Computed values

| Crystal | Functional | Remark | Result | observed |
|---|---|---|---|---|
| Ga₀.₃₇₅In₀.₆₂₅As/In₀.₁₂₅Al₀.₆₈₇₅Ga₀.₁₈₇₅As₀.₅₆₂₅Sb₀.₄₃₇₅, (001) orientation, at the in-plane lattice constant of InP | HSE06+SOC | - | conduction-band edge of In0.125Al0.6875Ga0.1875As0.5625Sb0.4375 above that of Ga0.375In0.625As 1.04 eV; valence-band edge of Ga0.375In0.625As above that of In0.125Al0.6875Ga0.1875As0.5625Sb0.4375 -0.0646 eV; computed energy gap of Ga0.375In0.625As 0.536 eV; computed energy gap of In₀.₁₂₅Al₀.₆₈₇₅Ga₀.₁₈₇₅As₀.₅₆₂₅Sb₀.₄₃₇₅ 1.51 eV | - |
| β-Al₀.₅In₀.₂₅Ga₁.₂₅O₃/β-AlGa₀.₅In₀.₅O₃, (010) orientation, at the in-plane lattice constant of β-Ga₂O₃ | a dielectric-dependent hybrid+SOC | - | conduction-band edge of β-AlGa0.5In0.5O3 above that of β-Al0.5In0.25Ga1.25O3 -0.194 eV; computed energy gap of β-Al₀.₅In₀.₂₅Ga₁.₂₅O₃ 5.17 eV; computed energy gap of β-AlGa0.5In0.5O3 5.14 eV | - |
| β-Al0.5In0.25Ga1.25O3/β-Al1.25In0.5Ga0.25O3 on β-Al1.25In0.5Ga0.25O3(010) | a dielectric-dependent hybrid+SOC | - | conduction-band edge of β-Al₁.₂₅In₀.₅Ga₀.₂₅O₃ above that of β-Al₀.₅In₀.₂₅Ga₁.₂₅O₃ 0.205 eV; computed energy gap of β-Al₀.₅In₀.₂₅Ga₁.₂₅O₃ 5.13 eV; computed energy gap of β-Al₁.₂₅In₀.₅Ga₀.₂₅O₃ 5.59 eV | - |
| β-Ga1.75Al0.25O3/β-AlGa0.5In0.5O3, (−201) orientation, at the in-plane lattice constant of β-AlGa0.5In0.5O3 | a dielectric-dependent hybrid+SOC | - | conduction-band edge of β-AlGa0.5In0.5O3 above that of β-Ga1.75Al0.25O3 0.244 eV; computed energy gap of β-Ga1.75Al0.25O3 5.03 eV; computed energy gap of β-AlGa0.5In0.5O3 5.14 eV | - |
| In₀.₇₅Ga₀.₂₅As₀.₈₁₂₅Sb₀.₁₈₇₅/In₀.₆₂₅Al₀.₃₇₅As₀.₇₅Sb₀.₂₅, (001) orientation, at the in-plane lattice constant of InAs | HSE06+SOC | - | conduction-band edge of In₀.₆₂₅Al₀.₃₇₅As₀.₇₅Sb₀.₂₅ above that of In₀.₇₅Ga₀.₂₅As₀.₈₁₂₅Sb₀.₁₈₇₅ 0.461 eV; valence-band edge of In₀.₇₅Ga₀.₂₅As₀.₈₁₂₅Sb₀.₁₈₇₅ above that of In₀.₆₂₅Al₀.₃₇₅As₀.₇₅Sb₀.₂₅ 0.0877 eV; computed energy gap of In₀.₇₅Ga₀.₂₅As₀.₈₁₂₅Sb₀.₁₈₇₅ 0.164 eV; computed energy gap of In₀.₆₂₅Al₀.₃₇₅As₀.₇₅Sb₀.₂₅ 0.713 eV | - |
| Ge/Si, (001) orientation, at the in-plane lattice constant of Si₀.₇₅Ge₀.₂₅ | HSE06+SOC | - | conduction-band edge of Si above that of Ge -0.548 eV; valence-band edge of Ge above that of Si 0.926 eV; computed energy gap of Ge 0.583 eV; computed energy gap of Si 0.961 eV | the interface of Ge with Si: valence band offset = 0.78 eV (in size, unstrained, derived from SiGe alloy core levels assumed as reference, spatially resolved EELS); the interface of Si with Ge: conduction band offset = 0.05 eV (in size, (001) face, Ge deposited by CVD on (001) Si, probably not pseudomorphic, reverse-bias capacitance) |
| In0.3125Ga0.6875As0.1875Sb0.8125/AlSb on GaSb(001) | HSE06+SOC | - | conduction-band edge of AlSb above that of In₀.₃₁₂₅Ga₀.₆₈₇₅As₀.₁₈₇₅Sb₀.₈₁₂₅ 0.768 eV; valence-band edge of In₀.₃₁₂₅Ga₀.₆₈₇₅As₀.₁₈₇₅Sb₀.₈₁₂₅ above that of AlSb 0.396 eV; computed energy gap of In₀.₃₁₂₅Ga₀.₆₈₇₅As₀.₁₈₇₅Sb₀.₈₁₂₅ 0.292 eV; computed energy gap of AlSb 1.46 eV | - |
| In₀.₅Al₀.₁₂₅Ga₀.₃₇₅As/Al₀.₅₆₂₅In₀.₄₃₇₅As, (001) orientation, at the in-plane lattice constant of InP | HSE06+SOC | - | conduction-band edge of Al0.5625In0.4375As above that of In0.5Al0.125Ga0.375As 0.491 eV; valence-band edge of In0.5Al0.125Ga0.375As above that of Al0.5625In0.4375As 0.212 eV; computed energy gap of In₀.₅Al₀.₁₂₅Ga₀.₃₇₅As 0.825 eV; computed energy gap of Al0.5625In0.4375As 1.53 eV | - |
| GaAs/ZnTe₀.₅₆₂₅S₀.₄₃₇₅, (110) orientation, at the in-plane lattice constant of GaAs | HSE06+SOC | this method failed a lab check: barrier for electrons | conduction-band edge of ZnTe0.5625S0.4375 above that of GaAs 0.418 eV | - |
| In₀.₁₂₅Ga₀.₈₇₅As₀.₈₁₂₅P₀.₁₈₇₅/Ga₀.₄₃₇₅Al₀.₅₆₂₅As, (001) orientation, at the in-plane lattice constant of GaAs | HSE06+SOC | - | conduction-band edge of Ga0.4375Al0.5625As above that of In0.125Ga0.875As0.8125P0.1875 0.375 eV; valence-band edge of In0.125Ga0.875As0.8125P0.1875 above that of Ga0.4375Al0.5625As 0.279 eV; computed energy gap of In₀.₁₂₅Ga₀.₈₇₅As₀.₈₁₂₅P₀.₁₈₇₅ 1.30 eV; computed energy gap of Ga0.4375Al0.5625As 1.96 eV | - |
| Al₀.₅In₀.₅As/In₀.₁₂₅Ga₀.₈₇₅As₀.₁₂₅Sb₀.₈₇₅, (001) orientation, at the in-plane lattice constant of InP | HSE06+SOC | - | conduction-band edge of In0.125Ga0.875As0.125Sb0.875 above that of Al0.5In0.5As 0.202 eV; valence-band edge of Al0.5In0.5As above that of In0.125Ga0.875As0.125Sb0.875 -1.11 eV; computed energy gap of Al0.5In0.5As 1.43 eV; computed energy gap of In₀.₁₂₅Ga₀.₈₇₅As₀.₁₂₅Sb₀.₈₇₅ 0.517 eV | - |
| La0.5Y0.5ScO3/Sr0.5Pb0.5HfO3 on Sr0.5Pb0.5HfO3(001) | a dielectric-dependent hybrid+SOC | this method failed a lab check: barrier for electrons | conduction-band edge of Sr₀.₅Pb₀.₅HfO₃ above that of La₀.₅Y₀.₅ScO₃ -1.16 eV | - |